First-principles data

At the PBEsol ΔSCF on r2SCAN+rVV10 geometries level, a surface Si atom (bonded to 3 Si, and to Sn of the adsorbate; level with the adsorbate-free surface's top heavy atom) beside the adsorbed product of the step Si-H* + Sn(NMe2)4 → Si-Sn(NMe2)3* + HNMe2 on Si(100)-(2×1), with one H on each dimer atom (coverage 0.85 per nm²) (remark: its lab check passed, but had no case like this; the product may have lower forms) shows a Si 2p3/2 binding energy (referenced to the vacuum level of the adsorbate-free surface, calibrated to one measured line) of 104.13 eV and a Si 2p3/2 chemical shift referenced to the substrate's own Si 2p3/2 line of 0.14 eV. According to r2SCAN ΔSCF on r2SCAN+rVV10 geometries, a surface Si atom (bonded to 3 O, and to N of the adsorbate; 1.4 Å below the adsorbate-free surface's top heavy atom) beside reacted SiH2(NEt2)2 (split into C4H12NSi (on O) and C4H10N (on Si)) on surface of dried amorphous SiO$_{2}$, with exposed Si atoms under strain and 1.4 free OH per square nanometre (θ = 0.69 nm⁻²) (remark: its lab check passed, but had no case like this; one small patch, and a learned potential made the glass; the surface is metastable, as it has a lower form; other products may be lower) has a Si 2p3/2 binding energy (referenced to the vacuum level of the adsorbate-free surface, calibrated to one measured line) of 108.11 eV, a Si 2p3/2 chemical shift referenced to the substrate's own Si 2p3/2 line of -0.71 eV, an initial-state Si 2p3/2 chemical shift referenced to the substrate signal of -0.52 eV and a final-state (screening) contribution to the Si 2p3/2 binding energy shift from the substrate line of -0.19 eV.